Computed values

10H-SiC in P3m1, (0001) biaxial strain, ε = +3.6%
functional: HSE06@PBE
calculated min. direct gap: 4.055 eV
measured: unstrained SiC (3C, F-43m): smallest direct gap = 6.0 eV (298 K)

Ge2SeS in Pmc21, +2.4% biaxial strain in the (001) plane, other dimensions held
functional: rev-vdW-DF2
strain-induced change in total energy: 7.396 meV per atom
average in-plane stress (tensile positive): 2.114 GPa

La2Ti2O5Te in P4/mmm
functional: MACE-MPA-0 (machine-learned potential)
elastic stiffness coefficient c11: 213.8 GPa
elastic stiffness coefficient c12: 136.9 GPa
elastic stiffness coefficient c13: 29.66 GPa
elastic stiffness coefficient c33: 144.8 GPa
elastic stiffness coefficient c44: -25.00 GPa

Sb2POF in P4/nmm
functional: SevenNet-0 (machine-learned potential)
frequency of the lowest Γ-point optical mode (negative values denote imaginary frequencies): -87.85 cm^-1